Calculated properties

With r2SCAN+D3(BJ), we obtain for Ca2Sr2BaO5 (C2/m) a mean electron mass of 0.55 electron masses.
With MS2, we obtain for Al2SiS (I-42d) a mean electron mass of 0.35 electron masses.